{"formula": "Mo1 W1", "sg": "Cmmm", "case": "under biaxial strain of +2% in the (010) plane", "xc": "EAM (force field)", "E(ε) − E(0) [meV atom⁻¹]": 18.98, "mean in-plane stress σ_∥ (positive = tensile) [GPa]": 9.228}
{"formula": "Ge1 Sn1", "sg": "P63mc", "xc": "rSCAN", "near-Fermi-level density of states (DOS, window half-width ≈ 0.2 eV) [states/eV per atom]": 0.018}